DFT results

geikielite (MgTiO3) (space group R-3) | r²SCAN+rVV10 | density ρ 3.94 g/cc | ΔE vs. competing phases -28 meV per atom | cohesive energy of the solid 6.35 eV per atom; vs measured: density = 3.896 g/cm³ (geikielite, rhombohedral, X-ray)
HgCd4S5 (space group R3m) | optB86b-vdW | density ρ 5.29 g/cc | ΔE vs. competing phases 9 meV per atom; vs measured: HgCd4S5 (phase not stated): density = 5.492 g/cm³ (orthorhombic, calculated from X-ray cell)
Ca<sub>3</sub>NiPd (space group P2<sub>1</sub>/m, #11) | r2SCAN meta-GGA | density ρ 3.81 g/cc | ΔE vs. competing phases 36 meV per atom | cohesive energy of the solid 3.34 eV per atom | density of states at the Fermi level 0.50 per eV per atom
Al<sub>35</sub>GeAs<sub>36</sub> (space group P-3m1, #164) | r2SCAN meta-GGA | density ρ 4.72 g/cc | ΔE vs. competing phases 320 meV per atom | cohesive energy of the solid 3.52 eV per atom | density of states at the Fermi level 0.14 per eV per atom